According to r2SCAN+rVV10, RhS4V [P1] has a mass density of 4.70 g/cm^3, an energy relative to the most stable decomposition products of 49 meV atom⁻¹, an atomisation energy per atom of 4.63 eV per atom and a total density of states (TDOS) at EF of 0.23 per eV per atom.
At the r2SCAN+DMFT at 600 K with a fixed double counting level, Ge4La3Rh2 [C2/m] shows a relative DMFT spectral weight of the magnetic ions at the poorer gap edge (taken as 0 for no gap or a gap set by a wide band) of 0.00 %.